Compound, Space group, Method, Formation energy [eV per atom]
ZrScMg, I4mm, PET-MAD-S 1.6 (machine-learned potential), -0.02
TlCsBr2, R-3m, GGA-PBEsol, -1.39